Calculated properties

crystal	symmetry	system	functional	remark	result
NbTaTi2Si4	Pmmm	-	PET-OMAD-S (machine-learned potential)	-	compression modulus 150 GPa
Ga7AlSb8	Pmm2	-0.8% biaxial strain in the (001) plane	DFT (PBEsol)	-	cell volume per atom 28.4 A^3/atom
InGaN2	P3m1	-	DFT (PBEsol)	-	lattice parameter a 3.354 Å; c-axis length 5.500 Å; mass density 6.586 g/cm³; mean NN distance 1.993 Å
InGaS2	R3m	-	DFT (LDA)	without LO-TO splitting	ω_max(Γ) 335 cm^-1
MgCuZn	Imma	+1% uniaxial strain along [100]	DFT (PBEsol)	doubtful	strain energy 0.650 meV/atom
NbVO4	Pmn21	+2.25% uniaxial strain along [010], other dimensions held	DFT (PBEsol)	-	density of states N(E) averaged over approximately EF ± 0.4 eV 0.432 states/eV per atom; electron spin polarization in an energy window around EF 66.82 %; largest on-site spin moment 1.628 μ_B; strain energy 4.063 meV/atom; uniaxial stress σ (positive in tension) 5.604 GPa
WTi3O8	Cm	-	DFT (r2SCAN)	-	cell volume per atom 11.4 A^3/atom
Pb2LaNbO6	Pmm2	-	r2SCAN+rVV10	doubtful	hole conductivity effective mass (directional harmonic mean) 0.919 m₀
CoNiGe2	P21	on the lattice of CoPdGe2	DFT (PBEsol)	-	mean NN distance 2.382 Å; mean Ni-site bond distance (CN = 13) 2.748 Å
In4N3F3	C2	-	PET-MAD-S 1.6 (machine-learned potential)	-	E_f -1.09 eV/atom
Pt4SiGe3	I4mm	-	DFT (LDA)	doubtful: it includes the strain energy of another functional's geometry	E_f -0.44 eV/atom
TaSbO5	I4mm	-	DFT (r2SCAN)	-	electron effective mass m* 1.00 m₀